Task: estimate the HSE06 result for Ba2HfSe4 [P21/m] (+3.38% shear strain between [100] and [010]).
Answer: me* 0.61 m_0